First-principles data

Formula & Symmetry & Method & Result & expt. \\
\hline
Ba10HgPtV6O24 & P3m1 & r2SCAN+U & density 5.65 g/cm³; energy above competing phases 69 meV/atom & - \\
hexagonal ZnRu$_{2}$B & P$\bar{6}$m2 & r2SCAN meta-GGA & density 9.68 g/cm³; energy above competing phases 88 meV/atom; cohesive energy 5.21 eV/atom; states at Fermi level 0.75 per eV per atom & - \\
monoclinic PaInPb$_{2}$S$_{6}$ & P2$_{1}$/c & DFT (PBEsol) & density 6.56 g/cm³; energy above competing phases 42 meV/atom & - \\
monoclinic CuNaO$_{2}$ & C2/m & r2SCAN+U & density 4.34 g/cm³; energy above competing phases -62 meV/atom & - \\
tetragonal Pd$_{2}$ZnS$_{3}$ & I$\bar{4}$m2 & r2SCAN meta-GGA & density 5.39 g/cm³; energy above competing phases 51 meV/atom; cohesive energy 3.66 eV/atom & - \\
tetragonal ordered Hf$_{0.5}$Zr$_{0.5}$O$_{2}$ & P$\bar{4}$m2 & r2SCAN meta-GGA & density 8.31 g/cm³; energy above competing phases 40 meV/atom & - \\
hexagonal Tc$_{3}$OsN$_{2}$ & P6$_{3}$/mmc & r2SCAN meta-GGA & density 12.80 g/cm³; energy above competing phases 41 meV/atom; cohesive energy 6.20 eV/atom; states at Fermi level 0.52 per eV per atom & - \\
hexagonal Ta$_{2}$CaLiO$_{4}$F & P$\bar{6}$c2 & r2SCAN meta-GGA & density 7.68 g/cm³; energy above competing phases 110 meV/atom; cohesive energy 6.43 eV/atom & - \\
monoclinic TiMnSiO$_{5}$ & C2/c & r2SCAN+U & density 3.98 g/cm³; energy above competing phases 36 meV/atom & - \\
tetragonal NiCs$_{2}$Se$_{16}$ & P42$_{1}$2 & r2SCAN+rVV10 & density 4.54 g/cm³; energy above competing phases 40 meV/atom; cohesive energy 2.91 eV/atom & - \\
CaMoO3 & Pnma & r2SCAN meta-GGA & density 5.16 g/cm³; energy above competing phases 35 meV/atom; cohesive energy 5.86 eV/atom; states at Fermi level 0.25 per eV per atom & density = 5.171 g/cm³ (perovskite type, X-ray cell volume) \\
triclinic AlGaCuF$_{7}$ & P$\bar{1}$ & r2SCAN+D4 & density 4.07 g/cm³; energy above competing phases 83 meV/atom & - \\
orthorhombic ZnHgAsI & Pna2$_{1}$ & r2SCAN+rVV10 & density 6.40 g/cm³; energy above competing phases 7 meV/atom; cohesive energy 2.06 eV/atom & - \\
CdP2 & I4122 & r2SCAN meta-GGA & density 4.30 g/cm³; energy above competing phases 20 meV/atom; cohesive energy 2.80 eV/atom & CdP2 (α, Pna21): density = 4.19 g/cm³ (single crystal, directly measured density) \\
tetragonal Fe$_{4}$Ta$_{3}$Ti$_{2}$Sr$_{2}$Sb$_{5}$S$_{2}$ & I$\bar{4}$m2 & r2SCAN meta-GGA & density 7.85 g/cm³; cohesive energy 4.80 eV/atom; states at Fermi level 0.064 per eV per atom & - \\
rhombohedral Nb$_{3}$PaO$_{6}$ & R$\bar{3}$ & r2SCAN meta-GGA & density 6.70 g/cm³; energy above competing phases 42 meV/atom; cohesive energy 7.12 eV/atom & - \\
triclinic TiMnBi$_{2}$O$_{6}$ & P1 & r2SCAN+U & density 7.03 g/cm³ & - \\
chalcopyrite BeCN$_{2}$ & - & r2SCAN+rVV10 & density 3.35 g/cm³; energy above competing phases 112 meV/atom; cohesive energy 5.83 eV/atom & - \\
monoclinic VB$_{2}$O$_{5}$ & C2 & r2SCAN+U & density 3.19 g/cm³ & - \\
trigonal Ca$_{2}$MgC$_{3}$O$_{9}$ & P$\bar{3}$c1 & r2SCAN meta-GGA & density 2.83 g/cm³; energy above competing phases 2 meV/atom; cohesive energy 5.98 eV/atom & - \\
cubic HgTe$_{2}$ & Pa$\bar{3}$ & r2SCAN+rVV10 & density 7.98 g/cm³; energy above competing phases 102 meV/atom; cohesive energy 1.92 eV/atom; states at Fermi level 0.16 per eV per atom & - \\
CsCu3Se2 & C2/m & r2SCAN+rVV10 & density 6.31 g/cm³; energy above competing phases 30 meV/atom; cohesive energy 3.62 eV/atom & - \\
tetragonal Cu$_{2}$YNaO$_{4}$ & I4/mmm & r2SCAN+U & density 5.65 g/cm³; energy above competing phases 81 meV/atom & - \\
monoclinic InHgCsSe$_{3}$ & C2/c & r2SCAN meta-GGA & density 5.57 g/cm³; energy above competing phases -1 meV/atom; cohesive energy 2.72 eV/atom & - \\